Simulation summary

At the r2SCAN on r2SCAN+rVV10 geometries level, a C atom (in CH3AlCl; bonded to 3 H and Al) of reacted AlMe2Cl (split into CH3AlBrCl (with Br from the slab, with no bond to the surface) and CH3 (on Si)) on Si(100)-(2×1), with one Br on each dimer atom (coverage 0.85 per nm²) (remark: other products may be lower) shows an initial-state Bader charge of C (no core hole) of -0.73 e, a Q_Bader of C (final state, incl. core-hole charge) of -1.41 e and an increase in the adsorbate's Bader electron population with the core hole (an overestimate of the charge transfer) of 0.15.
At the HISS + transition-state theory with r2SCAN prefactors level, an interstitial H2 molecule in a-InGaO with In:Ga = 1:2 (mean over near-void sites) (remark: a learned potential made the glass; not checked against measurements) shows a log10 of the lowest-barrier hop's rate per second, charge 0, H2 moving to another site, at 100 °C of -0.3, a log10 of the lowest-barrier hop's rate per second, charge 0, H2 moving to another site, at 250 °C of 3.3 and a log10 of the lowest-barrier hop's rate per second, charge 0, H2 moving to another site, at 400 °C of 5.3.
At the r2SCAN+rVV10 level, the band of the symmetric C-H stretch of CH3 bonded to Si (3 modes per cell) at the reacting site after the step O-H* + SiMe3(NMe2) → O-SiMe3* + HNMe2 on α-quartz SiO2(0001) surface with 9.7 geminal silanols/nm² (supercell cross-section 1.4 nm²) (remark: the product may have lower forms) shows a mean internuclear distance r of the bonds taking part in the stretch of 1.094 Å and a bond-projected interatomic force constant in Cartesian coordinates of 30.1 eV/Å².
At the rev-vdW-DF2 level, an ordered monolayer of the amine C6H7N (R-NH2 → RNH2*, R = phenyl) on clean wurtzite ZnO(10-10) slab (molecular coverage 2.98 nm⁻², 1 per periodic cell) (remark: this kind of calculation missed its lab check; such changes were mostly too negative) shows a change in work function after coating, taken as the vacuum-level step with band bending neglected of -1.51 eV.
At the PBEsol on r2SCAN+rVV10 geometries level, a free-standing (001) film of 3 cation layers cut from polar orthorhombic (Pca21) ZrO2 (polar axis c, with 1 × (OH⁻ added on the positive face and H⁺ added on the negative face) per 27 Å² cell) (remark: not checked against measurements; the bare film is only metastable) shows an E(products) − E(reactants) per pair of charges put on the faces when the bare slab takes up H2O of -3.106 eV.
At the HSE06 at r2SCAN's lattice level, the Be–P complex (Be_{In}–P_{In}) in zincblende InP (charge +1, Cs symmetry, local vibrational mode: the highest of 14 found about its light atoms) (remark: further local modes may be missing; the cell may be too small) shows a harmonic mode frequency ω (64-site supercell, Brillouin zone sampled at one point) of 515 cm^-1.
At the PBEsol on HSE06 geometries level, the Mg–Mg complex (Mg_{Al}–Mg_{Al}) in corundum (Al2O3) (charge 0, spin 1, about Ci symmetry, nucleus: O with 4 Al at 1.87 to 2.04 Å, 2.51 Å from the atom with the most spin, mean of 2 alike) shows a ¹⁷O A_iso of -4.80 MHz, an anisotropic ¹⁷O hyperfine coupling constant b (A∥ = a + 2b) of -12.0 MHz and a site spin magnetisation (Voronoi-cell integration) of 0.149 electrons.
According to TASK, S on O's site near the interface of amorphous HfO2 on monolayer MoS2 (1.4 Å into the amorphous HfO2 from interface 2, at a site bonded to 3 Hf) (remark: one site in one model; includes a wider rearrangement of the stack; the same calculation in HSE06 missed its lab check) has a thermodynamic charge transition level ε(+2/0) relative to the valence band maximum of monolayer MoS2 of 1.27 eV.